Computed values

thermal ALD cycle RuCp2/purge/H₂/purge for Ru growth on Ru(10-15), doses: 10 Pa for 2 s then 100 Pa for 10 s, with 5 s purges by a mean-field microkinetic model on RPBE//rev-vdW-DF2 (worse than guessing on published processes) (remark: this model missed its lab check; every site acts as a step edge in the model; the precursor already loosens a ligand as it lands; the model has no sink for the precursor's carbon, so any that stays limits growth; no growth of Ru, with solid C favoured; that may be false, as this functional puts deposition too far uphill) => net Ru loading per cycle at T = 200 °C 0.00 atoms/nm², net Ru loading per cycle at T = 300 °C 0.094 atoms/nm², net Ru loading per cycle at T = 400 °C 0.044 atoms/nm²